Computed values

Within GGA-PBEsol, Cu8Al [I4/mmm] is found to have a mean atomic volume of 11.6 Å3/atom.
CrO [P42/mmc] (-1.6% biaxial strain in the (001) plane) was studied in GGA-PBEsol (remark: doubtful), where its hole eff. mass (directional harmonic avg.) equals 6.409 m_0.
Within HSE06, tetragonal V7 Zn1 [I4/mmm] is found to have a calculated band gap E<sub>g</sub> of 0.00 eV.
monoclinic Bi1 Cs4 O5 P1 [Cm] was studied in r²SCAN (remark: doubtful), where its hole eff. mass (directional harmonic avg.) equals 3.087 m_0.
Within r²SCAN, trigonal Hg1 Mg2 S2 Se1 [P3m1] is found to have a K<sub>0</sub> of 56 GPa.
Within r²SCAN, rhombohedral Ge2 Hf2 O10 Ti1 [R3m] (in the Hf<sub>2</sub>Zr<sub>2</sub>TiO<sub>10</sub> lattice) is found to have an average distance from each atom to its closest neighbor of 2.056 Å and an average distance from the Ge site to its 8 nearest neighbors of 2.142 Å.
Pt4NiCu5 [P4/mmm] (+1% biaxial strain in the (001) plane) was studied in r²SCAN, where its magnetic moment per atom equals 0.07 μB/atom.
Within GGA-PBEsol, NbAl6 [C2/m] (-1.6% uniaxial strain along [001]) is found to have a mean atomic volume of 16.3 Å3/atom.
CeNiGe [P63/mmc] was studied in TASK, where its median photon energy of the optical transitions equals 0.999 eV.
Within GGA-PBEsol, monoclinic As1 O8 Sb1 Sr1 Zr1 [Cm] is found to have an E<sub>form</sub> of -2.13 eV per atom.
Within optPBE-vdW, cubic As1 Co1 Cu1 [F-43m] is found to have a calculated band gap E<sub>g</sub> of 0.00 eV.
trigonal Br1 Po1 Sb1 [P3m1] was studied in PET-MAD-S 1.6+D3(BJ) (machine-learned potential), where its Voigt–Reuss–Hill shear modulus equals 13.24 GPa, its VRH Young's modulus equals 34.47 GPa, its c<sub>11</sub> equals 50.06 GPa, its c<sub>12</sub> equals 17.04 GPa, its c<sub>13</sub> equals 21.79 GPa and its c<sub>33</sub> equals 39.97 GPa.